{"formula": "monoclinic Au2 Pd1 Sn6", "sg": "C2/m", "xc": "r2SCAN meta-GGA", "calculated E_g [eV]": 0.00}